First-principles data

| compound | space group | theory | volume per atom [Å^3/atom] |
|---|---|---|---|
| SrCoIn2 | #63 | DFT-HSE06 | 23.4 |
| In5P2AsBi2 | R3m | DFT-HSE06 | 30.9 |
| In3GaP3As | #38 | DFT-HSE06 | 25.0 |
| SiSSe | #46 | r2SCAN+D3(BJ) | 26.3 |